formula  space group  theory  result
Ca2AsBr  C2/c  r²SCAN+rVV10  Ca–As nearest-neighbor distance 2.87 Å; Ca–Br nearest-neighbor distance 3.07 Å
SnSb4Se7  P21/m  r²SCAN + spin-orbit coupling  r2SCAN gap with SOC 0.42 eV
Ba3Ge2Si  Pnma  r2SCAN  plasma frequency 1.01 eV; Fermi velocity vF (rms) 1.74 ×10⁵ m/s; product of resistivity and mean free path 95.7 ×10⁻¹⁶ Ω m²; min. plasma freq. 0.69 eV; largest principal plasma frequency 1.40 eV; figure of merit ρλ along the optimal transport axis 59.5 ×10⁻¹⁶ Ω m²
Sc2PTe  R-3m  r2SCAN  shear modulus 56.8 GPa; Young modulus 139 GPa; Poisson's coefficient ν 0.22; D_calc 4.71 g/cm3; bulk modulus B 83.7 GPa; universal anisotropy index A^U 0.35
Ca2YSc  P4mm  r2SCAN  Re(ε) at 633 nm -9.8; optical dielectric constant (imaginary part, 633 nm) 11
C6H17BClN  P21  r²SCAN+rVV10  boron electric field gradient (Vzz) -2.19 ×10²¹ V/m²; ηQ(B) 0.84; B NQCC (absolute value) 2.15 MHz; B NQR frequency ν_NQR (highest line) 1.19 MHz; nitrogen electric field gradient (Vzz) -4.35 ×10²¹ V/m²; ηQ(N) 0.04
ScZrCu  I4mm  r2SCAN  Zr NQCC (absolute value) 2.61 MHz; Zr NQR frequency ν_NQR (highest line) 0.782 MHz; copper electric field gradient (Vzz) -2.45 ×10²¹ V/m²; ηQ(Cu) 0.00; Cu NQCC (absolute value) 13.0 MHz; Cu NQR frequency ν_NQR (highest line) 6.51 MHz
NiRh3Zn2  Cmmm  r2SCAN  Ni 3d PDOS at EF (states/eV/Ni atom) 0.37; Rh 4d PDOS at EF (states/eV/Rh atom) 0.65; Zn 3d PDOS at EF (states/eV/Zn atom) 0.017